DFT results

At the rev-vdW-DF2 on r2SCAN+rVV10 geometries level, the reaction Si-O + HF → Si-F + H-O of one molecule with one Si-O bond in amorphous SiO2 of ordinary density, built by bond switching (at one 1.64 Å bond picked for a low product, with the attacked Si bonded to 4 O, and the leaving O to 2 Si at an angle of 143° to the bond) (remark: the same calculation in r2SCAN+rVV10 missed its lab check on reaction energies; the glass is a bond-switching model) shows a reaction energy (from the free gas and the empty glass, negative if favourable) of -1.01 eV. At the r²SCAN level, H_i in orthorhombic N2OSi2 (space group Cmc21, No. 36) (charge -1, C1 symmetry, atom: the defect's H, with 1 Si as neighbours) shows a single-atom (Einstein) wavenumber (stiffest axis, with all other atoms held) of 1965 cm-1, a single-atom (Einstein) wavenumber (middle axis, with all other atoms held) of 1226 cm-1 and a single-atom (Einstein) wavenumber (softest axis, with all other atoms held) of 988 cm-1. At the r²SCAN level, a free-standing [100] NW (diameter 1.25 nm) of tetragonal AsNb (space group I41md, No. 109) (24-atom Nb12As12 repeat unit) (remark: this method missed its lab check on elements' work functions; partly reconstructed from the ideal cut; magnetic here, unlike the bulk, perhaps spuriously) shows a work function of 4.40 eV. According to transition-state theory on optB88-vdW//r2SCAN+rVV10, the reaction SiMe2(NMe2)2 → SiC6H18N2(H)* (in which the surface's O-H bond parts, with what it took from the surface in brackets; SiMe2(NMe2)2 = bis(dimethylamino)dimethylsilane) on model Ru native oxide: disordered RuO2 overlayer on Ru(0001), 3.8 OH per nm² (1.57 nm² supercell, gas pressure 10 Pa) (remark: r2SCAN+rVV10 missed its lab check on sticking probabilities; includes a change of the surface's moments; includes a rearrangement of the surface; its electronic state is in doubt; no saddle was found; one patch of a glass that a learned potential made; the product can fall back, so it assumes a further step that takes 1 s) has a log10 of the net rate per site in s⁻¹, ignoring competing reactions (150 °C) of 4.2, a log10 of the net rate per site in s⁻¹, ignoring competing reactions (250 °C) of 1.1, a log10 of the net rate per site in s⁻¹, ignoring competing reactions (350 °C) of -1.5 and a log10 of the net rate per site in s⁻¹, ignoring competing reactions (450 °C) of -3.3. At the r²SCAN level, a single oxygen vacancy with 2 extra H near the amorphous SiO2/amorphous InGaZnO4 heterointerface (model 2) (at a depth of 1.8 Å in amorphous SiO2 from interface 2) (remark: one site in one model; not checked against measurements) shows a binding energy (positive if bound) relative to 2 separate atoms of interstitial H 5.0 Å into the amorphous SiO2 (Fermi level at the CBM of amorphous InGaZnO4) of 0.66 eV. According to B2GP-PLYP-D3(BJ)//ωB97X-D3(BJ), the gas-phase dissociative ionization e⁻ + CoCp(CO) → CoCp + CO⁺ + 2 e⁻ (remark: not checked against measurements) has a thermochemical threshold energy at 0 K of 16.12 eV. According to GGA-PBEsol, the band of the rock of GeH3 bonded to Si (mixed with the rock of GeH3 bonded to Ge; motion of the slab's own bonds; 2 modes per cell) at the reacting site after the step Ge2H6(g) → GeH3* + GeH3* (at neighbouring atoms of two dimers in one row (bare Si and bare Ge)) on otherwise H-terminated Si(001)-2×1 (2.4 nm² supercell) (remark: the product may have lower forms) has a harmonic wavenumber (intensity-weighted mean) of 452 cm-1. According to r²SCAN, Rh_Ga in monoclinic GaInO4Zn (space group P2/m, No. 10) (Ga/Zn row ordering, q = +2) (remark: such values missed their lab check, which had only other elements) has an initial-state Ga 2p binding-energy shift from the perfect crystal (one atom 3.2 Å from the defect's centre) of 0.95 eV, an initial-state Zn 2p binding-energy shift from the perfect crystal (mean over 2 atoms 3.2 Å from the defect's centre) of 0.89 eV, an initial-state Ga 2p binding-energy shift from the perfect crystal (mean over 2 atoms 3.4 Å from the defect's centre) of 0.92 eV, an initial-state Zn 2p binding-energy shift from the perfect crystal (mean over 2 atoms 3.4 Å from the defect's centre, the lower in value of 2 sorts there) of 1.04 eV, an initial-state Zn 2p binding-energy shift from the perfect crystal (mean over 2 atoms 3.4 Å from the defect's centre, the higher in value of 2 sorts there) of 1.19 eV and an initial-state In 3d binding-energy shift from the perfect crystal (one atom 3.7 Å from the defect's centre) of 0.55 eV. According to r2SCAN ΔSCF, interstitial Ag in β-Si3N4 (space group P63/m) (charge -1, atom: N with 3 Si at 1.72 to 1.83 Å, 4.3 Å from the defect) (remark: such values missed their lab check) has a core-level N 1s binding-energy shift (relative to the same site in the perfect crystal) of -0.83 eV, a core-level N 1s binding-energy shift (relative to the mean over N's sites in the perfect crystal) of -1.13 eV, an initial-state part of the N 1s shift (relative to the same site in the perfect crystal) of -0.72 eV and a final-state (screening) part of the N 1s shift (relative to the same site in the perfect crystal) of -0.11 eV. According to PBEsol on r2SCAN geometries, one Rb interstitial in FSG (SiOF) with 7% F (in charge state +1, mean value across supercells) (remark: not checked against measurements; the glass is a bond-switching model) has a barrier to migrate 10 Å from its lowest site of 1.13 eV. At the GGA-PBEsol level, the vacancy-mediated Pd self-diffusion jump in orthorhombic PdSi (space group Pnma, No. 62) (jump vector (-0.01, -0.5, -0.38) in fractional coordinates, jump length 2.91 Å) (remark: not checked against measurements) shows an energy barrier of 1.60 eV. According to r²SCAN, In2O3 (Ia-3) with Ge on 3.12% of the In sites (9.5×10²⁰ cm⁻³) (periodic array of neutral dopants, site beside 6 O, at the undoped r2SCAN lattice, site symmetry -3, no spin-orbit coupling) (remark: not checked against measurements; another form is close in energy, and other methods may prefer it) has a band velocity relative to the undoped band's (corrected for the array's band folding, at the Fermi surface) of 0.99, a spectral weight kept by the unfolded band (at the Fermi surface) of 97 %, a share of the band on Ge (at the Fermi surface) of 2.3 % and a share of the band on the replaced atom before doping (at the Fermi surface) of 1.8 %. At the r2SCAN on r2SCAN+rVV10 geometries level, a free-standing (011) film of 8 cation layers cut from antipolar orthorhombic (Pbca) ZrO2 (indexed on a 10.1 × 5.3 × 5.1 Å cell, with 3 H2O taken up on each face per 74 Å² cell) (remark: not checked against measurements; sensitive to the arrangement of H) shows a magnitude of the difference between its faces' vacuum levels of 0.03 eV. At the PBE0-D3(BJ) level, the gas-phase reaction cyclo[C(CH2CH3)(SiH3)CHCHCHCH] → cyclo[C(SiH3)CHCHCHCH] + C2H5 shows a reaction enthalpy at 298 K of 286.8 kJ/mol and a reaction entropy at 298 K and 1 bar of 213 J/(mol K). At the r²SCAN level, interstitial N at the Σ11 (113)[1-10] symmetric tilt grain boundary in fluorite NiSi2 (most stable site, one solute atom per 0.72 nm²) shows a shortest N-Si distance from the solute of 1.77 Å, a shortest N-Ni distance from the solute of 2.16 Å, a Bader charge of the N solute of -2.25 e and a Voronoi volume of the N solute of 11.2 Å³. According to GGA-PBEsol, the Σ3 (11 11 -4)/(1 1 16) [1-10] asymmetric tilt GB in bcc Mo (remark: the same calculation in r2SCAN missed its lab check) has a grain boundary energy of 1.451 J/m².